Simulation summary

According to r²SCAN+rVV10, the reaction N-H* + MoO2Cl2 → N-MoO2Cl* + HCl at a full inhibitor layer of 2,2,6,6-tetramethyl-3,5-heptanedione (enol) (bound by Hthd + NH2* → C11H19O2* + NH3; 1.7 per nm²), less one molecule per cell, on a-Si$_{3}$N$_{4}$ slab terminated by NH$_{2}$ (4.3 nm⁻²) and NH (4.3 nm⁻²) (lateral cell area: 1.16 nm²) (remark: one patch of a glass that a learned potential made; the reference layer relaxed to a lower form; the slab has a lower form) has a Bader charge of the reacting N atom at the transition state of -1.57 e, a Bader charge of the reacting H atom at the transition state of 0.43 e, a Bader charge of the reacting Mo atom at the transition state of 2.49 e and a Bader charge of the reacting Cl atom at the transition state of -0.60 e.